Within HSE, In2Ga2AsSb3 (space group R-3m) is found to have a formation enthalpy of 0.00 eV per atom. Within optB86b-vdW, tetragonal Cu1 Ga1 Pd1 Pt1 (space group P4mm) is found to have a formation enthalpy of -0.42 eV per atom. Within GGA-PBEsol, Sn5S2SeTe2 (space group R-3m) (remark: doubtful: it includes the strain energy of another functional's geometry) is found to have a formation enthalpy of -0.46 eV per atom. Within rev-vdW-DF2, MnNiCl6 (space group P-31m) is found to have a formation enthalpy of -0.90 eV per atom. Within GGA-PBE, orthorhombic In1 Nd6 Ni2 (space group Immm) is found to have a formation enthalpy of -0.27 eV per atom. Nb2MoO6 (space group P-31c) was studied in GGA-PBEsol, where its formation enthalpy equals -2.41 eV per atom. Within BLYP, Ca2YSbO6 (space group Fm-3m) (remark: doubtful: it includes the strain energy of another functional's geometry) is found to have a formation enthalpy of -2.56 eV per atom. orthorhombic Ba1 Cu1 (space group Pnma) was studied in GGA-PBEsol, where its formation enthalpy equals 0.02 eV per atom. InGaTe3 (space group P63/mmc) was studied in MACE-MPA-0 (machine-learned potential), where its formation enthalpy equals -0.14 eV per atom. monoclinic As1 Cu1 Se4 (space group C2/c) was studied in r²SCAN, where its formation enthalpy equals 0.02 eV per atom. Within GGA-PBEsol, tetragonal Co1 Hf5 Zn4 (space group P4/mmm) is found to have a formation enthalpy of -0.24 eV per atom. Within GGA-PBEsol, orthorhombic Al1 Cu1 Te2 (space group Ama2) is found to have a formation enthalpy of -0.26 eV per atom. Within r²SCAN, rhombohedral Hg1 S2 Te2 Zn3 (space group R3m) (remark: doubtful: it includes the strain energy of another functional's geometry) is found to have a formation enthalpy of -0.55 eV per atom. Within GGA-PBEsol, tetragonal Au3 Bi1 Te4 (space group I4/mmm) is found to have a formation enthalpy of -0.01 eV per atom. Within r2SCAN+rVV10, trigonal As4 Ge1 S1 Te6 (space group P-3m1) is found to have a formation enthalpy of -0.02 eV per atom. orthorhombic Al1 As6 Ga4 In1 (space group Pmm2) was studied in HSE, where its formation enthalpy equals -0.47 eV per atom. trigonal Al1 Sc1 Si2 (space group P-3m1) was studied in HSE, where its formation enthalpy equals -0.36 eV per atom. CsCl-type YSb was studied in PET-OMat-S (machine-learned potential), where its formation enthalpy equals -0.82 eV per atom. When YSb (NaCl type, Fm-3m) is measured, the formation enthalpy is -53 kcal/mol. orthorhombic Hf1 N1 O2 Sc1 (space group I2_12_12_1) was studied in MACE-MPA-0 (machine-learned potential), where its formation enthalpy equals -2.85 eV per atom. Within DFT-LDA, monoclinic C10H8N2Se2 (space group P2_1/c) (remark: doubtful: it includes the strain energy of another functional's geometry) is found to have a formation enthalpy of 0.01 eV per atom. cubic Tl6 Zr1 (space group Fm-3m) was studied in MS2 (remark: doubtful: it includes the strain energy of another functional's geometry), where its formation enthalpy equals 0.04 eV per atom. Within PET-OMAD-S (machine-learned potential), tetragonal Nb1 P2 Sc1 (space group P4/mmm) is found to have a formation enthalpy of -1.14 eV per atom. Within revTPSS, tetragonal Ga2 Hf1 Mg2 Rh2 Zr1 (space group P-4m2) (remark: doubtful: it includes the strain energy of another functional's geometry) is found to have a formation enthalpy of -0.49 eV per atom. monoclinic S5 Se1 Sn8 Te2 (space group P2/m) was studied in MACE-MPA-0 (machine-learned potential), where its formation enthalpy equals -0.36 eV per atom.